Simulation summary

Formula & Symmetry & Case & Functional & Remark & Result \\
\hline
MgPd$_{4}$O$_{8}$ & R-3m, no. 166 & sheared by +1.2% between the [11-20] and [1-100] axes & r2SCAN & - & mean NN distance 1.997 Å; shortest Mg–X distance (X in the first shell) 1.923 Å; longest center-to-vertex distance in the Mg coordination polyhedron 2.257 Å \\
carbon dioxide & C2/m, no. 12 & - & PBEsol & doubtful & electron effective mass 1.37 mₑ \\